Computed values

Q: What does r2SCAN give for a $\mathrm{Be_{i}}$ center in Pd$_{5}$B [P2$_{1}$/c, no. 14]?
A: The binding energy of one added Be atom is 0.32 eV, the volume that one added Be atom takes up is 9.6 Å³ and the change of the cell's net moment with one Be atom added is 0.00 μB.

Task: estimate the r2SCAN result for a $\mathrm{Be_{i}}$ center in Pt$_{3}$Si$_{2}$ [Cmcm, no. 63].
Answer: binding energy of one added Be atom 0.11 eV, volume that one added Be atom takes up 6.1 Å³ and change of the cell's net moment with one Be atom added 0.00 μB